| Compound | Symmetry | Case | Functional | Remark | Calculated band gap [eV] |
|---|---|---|---|---|---|
| CuIr8 | I4/mmm, no. 139 | (100) surface, 4.0 Å thick | HSE06 | - | 0.00 |
| CsBr2 | I4/mmm, no. 139 | (110) surface, 6.9 Å thick | HSE06 | - | 3.32 |
| ZnAu2MgBa | C2, no. 5 | - | SG4 | - | 0.00 |
| Co2AuNaO4 | C2/m, no. 12 | - | DSH | doubtful: the k-points may have missed a band edge, or a crossing of bands | 3.60 |
| Sc3BiTe2 | I4/mmm | - | HSEsol | - | 0.00 |
| Bi2SnBa2 | Cmc21, no. 36 | - | PBEsol | - | 0.00 |
| IrMnLiO6 | P312, no. 149 | (11-20) surface, 10.0 Å thick | HSE06 | - | 1.42 |
| Cd2OSe | I-42d, no. 122 | (110) surface, 7.9 Å thick | HISS | - | 2.15 |
| GaAl3Te2Se2 | Cm, no. 8 | - | mTASK | - | 2.27 |
| Ni2YGe | - | thin (10-10)-oriented layer, thickness t ≈ 10 Å (ordered-cell indices), Au substitution at the outermost Ni sites | HSE06 | - | 0.00 |
| TaHfS2Se2 | C2/m, no. 12 | - | rVV10 | - | 0.00 |
| Ni4MgAs2 | P42/mnm, no. 136 | (001) surface, 7.3 Å thick | HSE06 | - | 0.00 |